DFT results

At the DFT-r2SCAN level, MoWSe<sub>2</sub>Te<sub>2</sub> (P3m1) (+2.25% biaxial strain in the (0001) plane) (remark: doubtful) shows an electron effective mass of 0.84 electron masses.

At the DFT-PBE level, TiSiC<sub>2</sub> (P3m1) (+2.4% biaxial strain in the (0001) plane, other dimensions held) (remark: doubtful) shows an electron effective mass of 0.32 electron masses.

According to r²SCAN+D3(BJ), ordered HgCl<sub>0.5</sub>I<sub>0.5</sub> (I4mm) has an electron effective mass of 0.34 electron masses.

According to LAK, NbTaNa<sub>2</sub>O<sub>6</sub> (Pmm2) (at 3 GPa) (remark: doubtful) has an electron effective mass of 0.49 electron masses.

According to DFT-PBE, Sn<sub>2</sub>CuSbF<sub>8</sub> (P4mm) has an electron effective mass of 1.89 electron masses.

At the DFT-r2SCAN level, Al<sub>4</sub>Ga<sub>3</sub>NAs<sub>6</sub> (R3m) (remark: doubtful: the gap is so narrow that the bands may be inverted) shows an electron effective mass of 0.11 electron masses.

According to revPBE, GaInCu<sub>2</sub>O<sub>4</sub> (P-3m1) has an electron effective mass of 0.45 electron masses.

According to DFT-PBE, Sn<sub>2</sub>BiNaO<sub>6</sub> (P4mm) has an electron effective mass of 0.33 electron masses.